DFT-r2SCAN gives an O atom (bonded to 1 In and 3 Zn; 3.49 Å from the defect) at interstitial H (charge -1; as a hydroxyl; nearest metals Zn at 2.3 Å, Zn at 2.4 Å, Zn at 2.5 Å, Zn at 2.7 Å and Zn at 2.9 Å) in amorphous indium zinc oxide with an atomic In:Zn ratio of 1:3 (remark: not checked against measurements; a learned potential made the glass; it may ionize in a larger cell; metals trap two of the electrons, and in HSE06 such forms are almost never as stable as charge +1; includes a lasting rearrangement of the glass; without the cell's charged background, about 0.2 eV higher per unit of positive charge; with the core hole its sign may differ) an O 1s binding energy shift in the initial-state approximation, relative to the O mean in the pristine film of -0.46 eV and a defect-induced initial-state shift in the O 1s binding energy of the same atom of 0.10 eV.
DFT-r2SCAN predicts that NTa in No. 187 (WC-type, [2-1-10] tension under a constant hydrostatic pressure of 4 GPa, other stress components relaxed, stress and strain relative to the hydrostatic state) has a volume strain εV in tension at ε = 1% of 0.6 %, a volume strain εV in tension at ε = 2.5% of 1.5 %, a volume strain εV in tension at ε = 5% of 3.0 %, a volume strain εV in tension at ε = 7.5% of 4.4 %, a volume strain εV in tension at ε = 10% of 5.8 % and a volume strain εV in tension at ε = 12.5% of 7.3 %.
DFT-PBEsol predicts that anatase TiO2 with 1 Al for Ti and 1 Ta for Ti in 8 formula units (lowest arrangement found, stress-free, space group P-42m, the ideal anatase cell's axes a ≤ b) (remark: the same calculation in PBEsol on the r2SCAN+rVV10 structure missed its lab check) has an ion-clamped dielectric constant in the a direction of 6.15, a high-frequency dielectric constant along b of 6.15 and a cc component of the high-frequency dielectric tensor ε∞ of 5.69.
optB88-vdW//rev-vdW-DF2 predicts that α-Br3Ti (remark: not checked against measurements; has imaginary modes; open d shells are described poorly without a U) has a harmonic formation enthalpy at 298 K relative to solid Ti and gaseous Br2 at 1 bar of -1.542 eV atom⁻¹.
DFT-r2SCAN gives the complex formed by F replacing O and F replacing O in rutile O2Ti in No. 136 (charge +2, atom: F with 3 Ti at 2.11 Å and 3 O at 2.54 to 2.74 Å, part of the defect) a ground-state Bader charge of F of -0.78 e.
rev-vdW-DF2 predicts that F in place of one Al atom in the top plane of the Al/Ru-terminated RuAl(110) surface (F relaxes off the site) (remark: this method missed its lab check on pure metals) has an incorporation energy of F in place of Al (F supplied by gaseous HF minus ½ H2, displaced atom going to crystalline Al) of 2.09 eV and an energy of segregation from the corresponding site 4.2 Å deep to this site (negative if favorable) of -3.57 eV.
PBEsol on HSE06 geometries predicts that the complex formed by Au at a substitutional site and C at an interstitial site in diamond cubic Si in No. 227 (charge 0, spin 3/2, about Cs symmetry, nucleus: C with 3 Si at 1.81 to 1.83 Å, part of the defect and with the most spin) (remark: a state with opposed spins is lower; the ground state is unsure; not a gapped ground state in this method) has an A_iso(¹³C) of 11.5 MHz, a dipolar ¹³C hyperfine coupling constant T (A∥ = a_iso + 2T) of 12.1 MHz and a Voronoi spin population of the atom of 0.441 electrons.
r2SCAN-D4//rev-vdW-DF2 gives the sublimation 1/2 Al2(NEt2)2(tBu)2H2(s) → AlC8H20N(g) (molecular solid in P21/c, primitive cell of 2 formula units, assumed to pack like the corresponding gallium compound) (remark: the same calculation in rev-vdW-DF2 missed its lab check on differences between like compounds) an energy of sublimation in the static-lattice approximation of 176.4 kJ mol⁻¹ and a Δ_subH at 298 K (approximated by static Δ_subE − 2RT) of 171.5 kJ mol⁻¹.
HSE06 on r2SCAN geometries predicts that an H atom (neighbours Zn at 1.67 Å (which has 3 O), Zn at 1.68 Å (3 O); nearest O at 2.89 and 2.90 Å) at an O vacancy holding one H (charge +1; as H on metal; the missing O was bonded to 4 Zn; nearest metals Zn at 1.7 Å, Zn at 2.1 Å, Zn at 2.8 Å, Zn at 3.2 Å and Zn at 3.6 Å) in amorphous gallium zinc oxide with an atomic Ga:Zn ratio of 1:5 (remark: such values missed their lab check, which had only other elements; a learned potential made the glass; includes a lasting rearrangement of the glass) has a ²H QCC (C_Q) of 0.067 MHz and an asymmetry ηQ of the quadrupole coupling tensor of 0.41.
rev-vdW-DF2 gives SiHF adsorbed on the Ni/Si termination of NiSi(111) (remark: this method missed its lab check) a formation energy relative to HF(g), SiH4(g) and H2(g) of -1.90 eV.
r2SCAN+rVV10 predicts that a regular Al-O bond near the interface of Al2O3 on cation-terminated In0.5Ga0.5As(001) (1.3 Å into the amorphous Al2O3 from interface 1, the upper cation-terminated (001) face of In0.5Ga0.5As against Al2O3, total charge 0, reaction: among the atoms of Al-O + H2, a step that breaks Ga-O, O-Al, O-Al and H-H and forms Ga-H, In-O and O-H) (remark: one path at one site in one model; the start differs between HSE06 and r2SCAN; not checked against measurements) has an EFS − EIS of 0.87 eV.
scalar-relativistic r2SCAN predicts that a two-atom system of uncharged Rb and Pb in free space (lowest-energy electronic solution found) has an energy of the next electron configuration found above the lowest at 0.35 Å separation of 0.23 eV, an energy of the next electron configuration found above the lowest at 0.45 Å separation of 0.30 eV, an energy of the next electron configuration found above the lowest at 0.5 Å separation of 0.84 eV, an energy of the next electron configuration found above the lowest at 0.6 Å separation of 0.04 eV, an energy of the next electron configuration found above the lowest at 0.7 Å separation of 0.13 eV and an energy of the next electron configuration found above the lowest at 0.8 Å separation of 0.79 eV.
optB88-vdW//rev-vdW-DF2 gives the reaction Ti(CH2)(CH3)* → Ti(CH3)* + CH2* on Si-terminated C54-TiSi2(111) (remark: the same calculation in rev-vdW-DF2 missed its lab check) a forward activation barrier from the adsorbed reactant of 0.56 eV.
HSE06 on r2SCAN geometries predicts that an O atom (bonded to 1 In, 1 Ga and 1 Zn at 1.79 to 2.06 Å) in InGaZnO4 (amorphous, quench rate = 270 K/ps) (defect-free, melt-quenched sample 8) (remark: such values missed their lab check; a learned potential made the glass) has a C_Q(¹⁷O) of 5.80 MHz.
DFT-r2SCAN gives Ti in No. 194 (tensile loading in the [2-1-10] direction, uniaxial stress state) (remark: in r2SCAN the structure is unstable, or nearly so, even before it's strained) a strain perpendicular to both the pulling direction and [0001] at 1% axial extension of -0.4 %, a strain perpendicular to both the pulling direction and [0001] at 2.5% axial extension of -0.9 %, a strain perpendicular to both the pulling direction and [0001] at 5% axial extension of -1.9 %, a strain perpendicular to both the pulling direction and [0001] at 6.2% axial extension of -2.4 % and a strain perpendicular to both the pulling direction and [0001] at 7.5% axial extension of -2.8 %.
DD-PBE0 on HSE06 geometries predicts that a vacancy of C next to a vacancy of Si in 4H-SiC in P63mc (4H polytype, charge -1, spin 1/2, on the quasi-cubic site of C and the quasi-cubic site of Si, about Cs symmetry, nucleus: C with 3 Si at 1.78 to 1.81 Å, 3.31 Å from the atom with the most spin, mean of 2 alike) has an A_iso(¹³C) of 24.6 MHz, a dipolar ¹³C hyperfine coupling constant T (A∥ = a_iso + 2T) of 9.52 MHz and a Voronoi spin population of the atom of 0.104 electrons.